Simulation summary

| Compound | Symmetry | Case | Theory | Remark | Result |
|---|---|---|---|---|---|
| LiMnF4 | P21/c | (010) surface, 4.6 Å film | HSE | - | electron affinity χ 4.54 eV |
| Sc2ZnGa | No. 225 | (1 1 0) surface, 7.0-Å-thick slab | r²SCAN | - | surface energy 1.39 J/m^2 |
| Ca3Ag2Al7 | No. 166 | - | GGA-PBEsol | - | average DOS within approximately ±0.4 eV of the Fermi level 0.395 states/eV per atom |
| Ca3TaN3 | No. 63 | neutral Ca vacancy (V_Ca) (4-fold site), simulation box of 28 atoms | LDA | - | theoretical width of the largest electronic gap close to EF 0.402 eV; theoretical gap between the highest occupied and lowest unoccupied levels 0.402 eV |
| Cs2TlVF6 | - | (110) slab, approximately 13 Å thick, with H on the outermost F sites | GGA-PBEsol | doubtful: the result may have an error that comes from the set-up or the analysis | maximum spin magnetic moment on a single atom 1.722 Bohr magnetons |
| Ag6TeO6 | R-3 | - | MACE-MPA-0 (machine-learned potential) | without LO-TO splitting | highest-frequency Γ mode without LO–TO splitting 542 cm-1 |
| Mg8In | No. 139 | neutral B at an interstitial site (B_i), simulation box of 27 atoms | BLYP | - | average DOS within approximately ±0.4 eV of the Fermi level 0.375 states/eV per atom |
| HfMo2CrN4 | Pm | neutral Hf vacancy (site 2 of 2), 32-atom cell, from the pure elements | MACE-MPA-0 (machine-learned potential) | - | formation energy 1.25 eV |
| HfZrTaTiO8 | No. 3 | - | SevenNet-l3i5 (machine-learned potential) | - | polycrystalline transverse sound velocity 2.474 km s⁻¹; Debye temperature derived from elastic moduli 348.0 K |
| Fe2Ga2S5 | No. 164 | - | OFR2 | not the ground state | average DOS within approximately ±0.2 eV of the Fermi level 0.560 states/eV per atom; DOS spin polarization near EF -63.10 %; maximum spin magnetic moment on a single atom 3.387 Bohr magnetons |
| Sc5Si2Te | No. 69 | - | r²SCAN | - | average DOS within approximately ±0.4 eV of the Fermi level 1.133 states/eV per atom |
| Sc2MnFeCGe2 | Cm | (010) surface, 3.7 Å film | LDA | - | average DOS within approximately ±0.2 eV of the Fermi level 0.814 states/eV per atom; DOS spin polarization near EF -10.55 %; maximum spin magnetic moment on a single atom 1.663 Bohr magnetons |
| CoMg4Zn4 | No. 174 | - | PET-OMat-S (machine-learned potential) | - | Hill shear modulus 10.35 GPa; Hill-averaged Young's modulus 29.03 GPa; ω_max(Γ) of the simulation cell 294.5 cm-1; Poisson's ratio from the Hill-averaged bulk and shear moduli 0.403 |
| PdCu2Ag6 | No. 71 | - | r²SCAN | - | theoretical band-gap energy 0.00 eV |
| AgTl3Te2 | P21/c | Cd substituting for Tl (12-fold site), 1 in 12 | PET-OMat-S (machine-learned potential) | - | substitutional energy 0.60 eV |
| CaRh2Al2 | P4/nmm | - | r²SCAN | - | V/N 18.0 Å^3/atom |
| nickel monoboride | No. 62 | - | GGA-PBEsol | - | average DOS within approximately ±0.4 eV of the Fermi level 0.422 states/eV per atom; Hill shear modulus 120.7 GPa; Hill-averaged Young's modulus 316.9 GPa; Poisson's ratio from the Hill-averaged bulk and shear moduli 0.312; longitudinal acoustic velocity (polycrystalline average) 7.767 km s⁻¹; polycrystalline transverse sound velocity 4.056 km s⁻¹ |
| tetragonal Ru₂Al₃ | I4/mmm | Bi-for-Al substitution (next to 6 Al and 8 Ru), 1 of 15 replaced | r2SCAN+SOC | - | substitutional energy 3.22 eV |
| YPt2Ga | - | (10-10) slab, thickness ≈ 11 Å, indices referred to the ordered cell, Au substituted for the outermost Pt | WC | - | average DOS within approximately ±0.2 eV of the Fermi level 0.539 states/eV per atom |
| Sr3IrN3 | No. 176 | C on the N site (C_N), on 1 of 12 sublattice sites | r²SCAN | - | average DOS within approximately ±0.4 eV of the Fermi level 0.551 states/eV per atom |
| Ge2Si3 | Imma | neutral Si interstitial, 50-atom cell, Ge-rich | SevenNet-0 (machine-learned potential) | - | formation energy 2.03 eV |
| Cu2CrSe4 | No. 121 | atomically thin sheet, 2L | HSE | - | theoretical lowest direct bandgap 1.206 eV |
| BaB2PbO6 | No. 148 | P on the O site (P_O), on 1 of 24 sublattice sites | r²SCAN | - | substitutional energy 5.40 eV |
| Ba2Ta15O32 | No. 148 | - | r²SCAN | - | average DOS within approximately ±0.4 eV of the Fermi level 0.176 states/eV per atom; Hill shear modulus 78.86 GPa; Hill-averaged Young's modulus 200.6 GPa; c11 268.6 GPa; c12 84.61 GPa; c13 102.4 GPa |